DFT results

Formula  Symmetry  Case  Theory  Work function Φ [eV]
V6ZnAl5  Immm  (001) surface, ending in V2Al over Al  DFT-r2SCAN  4.09
rhombohedral titanium ruthenium arsenide (Ti2Ru3As2)  R3m, #160  (10-11) surface, terminated by half a layer of As over Ti  DFT-r2SCAN  3.71
tetragonal barium tin bismuth oxide (Ba7SnBi2O2)  I4/mmm, #139  (1 0 3) surface, terminated by half a layer of Sn over Ba  r2SCAN+rVV10  2.17
YbIr2  Fd-3m  (100) surface, ending in 2 Ir over Yb  DFT-r2SCAN  4.74
ScRuGe  P-62m  (11-20) surface, ending in Ru over 2 Sc  DFT-r2SCAN  3.72
tetragonal praseodymium rhodium phosphide (PrRh2P2)  P4/nmm, #129  (1 0 1) surface, terminated by half a layer of Pr over RhP  DFT-r2SCAN  2.92
tetragonal intermetallic Mg5Rh4Au(0 0 1) surface  P4/mmm, #123  terminated by half a layer of Au over Mg  DFT-r2SCAN  4.16
rhombohedral hafnium niobium carbide (Hf3NbC4)  R-3m, #166  (01-12) surface, terminated by half a layer of Hf over 2 C  DFT-r2SCAN  2.54
orthorhombic Ru2Ge3(1 0 0) surface  -  terminated by Ge over 2 Ru  DFT-r2SCAN  4.69
CsUZrTe5  Pmma  (001) surface, ending in U over 4 Te  r2SCAN+rVV10  4.40
monoclinic calcium silver germanide (Ca6Ag3Ge5)  Cm, #8  (0 0 1) surface, terminated by Ca over Ag and Ge  DFT-r2SCAN  3.22
orthorhombic intermetallic La3Cu2Sn2(0 1 1) surface  Immm, #71  terminated by half a layer of La over Sn  DFT-r2SCAN  3.07
rhombohedral intermetallic DyAl3(01-12) surface  R-3m, #166  terminated by 2 Al over DyAl  DFT-r2SCAN  4.19
hexagonal zirconium nickel arsenide (Zr6NiAs2)  P-62m, #189  (11-20) surface, terminated by Zr over 2 Zr  DFT-r2SCAN  3.80
monoclinic intermetallic La2NiAgZn(1 0 0) surface  P21/m, #11  terminated by Zn over Ag  DFT-r2SCAN  3.31
tetragonal intermetallic Rh4Zn2AlSn(1 0 0) surface  P4/mmm, #123  terminated by Rh2ZnAl over Rh2ZnSn  DFT-r2SCAN  4.73